Al(C2H5)3 on Al-terminated Al3Ta(110) with a preadsorbed N(CH3)2 density of 2.9 × 10¹⁴ cm⁻², slab area 1.4 × 10⁻¹⁴ cm² per cell | rev-vdW-DF2 (remark: it may split as it lands) | Al-C bond length within the adsorbate 1.98 Å | C-C bond length within the adsorbate 1.54 Å